Crystal  Case  Functional  Remark  Result
thermal ALD of Pt on Pt(111) using sequential pulses of Pt(acac)2, NH3 and H2  doses: 10 Pa for 2 s then 100 Pa for 10 s then 100 Pa for 10 s, with 5 s purges, acac: acetylacetonate  a mean-field microkinetic model on rev-vdW-DF2 (worse than guessing on published processes)  this model missed its lab check; the model has no sink for the precursor's carbon, so any that stays limits growth; the precursor may go on decomposing, so the real window may end far lower; the film may be impure; the window has gaps  T_min of the ALD window (scan range 50–400 °C) 125 °C
Ir growth on Ir(211) by thermal ALD with successive exposures to (1,5-cyclooctadiene)(cyclopentadienyl)iridium, O2 and H2  doses: 10 Pa for 2 s then 100 Pa for 10 s then 100 Pa for 10 s, with 5 s purges, cod: 1,5-cyclooctadiene  a mean-field microkinetic model on r²SCAN+rVV10//rev-vdW-DF2 (worse than guessing on published processes)  this model missed its lab check; every site acts as a step edge in the model; the precursor already loosens a ligand as it lands; the model has no sink for the precursor's carbon, so any that stays limits growth  T_min of the ALD window (scan range 50–400 °C) 250 °C
thermal ALD of CoSi2 on Co/Si-terminated CoSi2(110) from CoCl2, then Si2H6  doses: 10 Pa for 2 s then 100 Pa for 10 s, with 5 s purges  a mean-field microkinetic model on optB88-vdW//rev-vdW-DF2 (worse than guessing on published processes)  this model missed its lab check; growth may be false or begin too cold, as the functionals may put it too far downhill; growth from the precursor alone may be false; some by-products' volatility is assumed; a dose's limit may be the assumed depth at some temperatures  T_min of the ALD window (scan range 50–400 °C) 50 °C; T_max of the ALD window (temperature scan from 50 to 400 °C) 125 °C
Ni deposited on Ni(111) by thermal ALD, precursor Ni(Me-amd)2, first co-reactant O2, second co-reactant NH3  doses: 10 Pa for 2 s then 100 Pa for 10 s then 100 Pa for 10 s, with 5 s purges, Me-amd: N,N'-dimethylacetamidinate  a mean-field microkinetic model on optB88-vdW//rev-vdW-DF2 (worse than guessing on published processes)  this model missed its lab check; the model has no sink for the precursor's carbon, so any that stays limits growth; saturation is unsure, as dense layers rebuild the surface  T_min of the ALD window (scan range 50–400 °C) 175 °C
Rh-on-Rh(211) thermal ALD (precursor: Rh(EtCp)(1,3-CHD), reactant: NH3)  doses: 10 Pa for 2 s then 100 Pa for 10 s, with 5 s purges, chd: 1,3-cyclohexadiene  a mean-field microkinetic model on rev-vdW-DF2 (worse than guessing on published processes)  this model missed its lab check; every site acts as a step edge in the model; the precursor already loosens a ligand as it lands; the model has no sink for the precursor's carbon, so any that stays limits growth; rests on which adsorbates are assumed to crowd each other; the precursor may go on decomposing, so the real window may end far lower; the film may be impure  T_min of the ALD window (scan range 50–400 °C) 375 °C
AB-type thermal ALD process for Ru on Ru(10-15) (A = Ru(DMPD)2, B = H2O)  doses: 10 Pa for 2 s then 100 Pa for 10 s, with 5 s purges, dmpd: 2,4-dimethylpentadienyl  a mean-field microkinetic model on rev-vdW-DF2 (worse than guessing on published processes)  this model missed its lab check; every site acts as a step edge in the model; the precursor already loosens a ligand as it lands; the model has no sink for the precursor's carbon, so any that stays limits growth; the precursor may go on decomposing, so the real window may end far lower; the film may be impure  T_min of the ALD window (scan range 50–400 °C) 200 °C
thermal ALD of Cu on Cu(111) from Cu(acac)2, then O2  doses: 10 Pa for 2 s then 100 Pa for 10 s, with 5 s purges, acac: acetylacetonate  a mean-field microkinetic model on optB88-vdW//rev-vdW-DF2 (worse than guessing on published processes)  this model missed its lab check; the growth of metal is probably false, as such processes give oxides; the precursor already loosens a ligand as it lands; the model has no sink for the precursor's carbon, so any that stays limits growth; saturation is unsure, as dense layers rebuild the surface  T_min of the ALD window (scan range 50–400 °C) 125 °C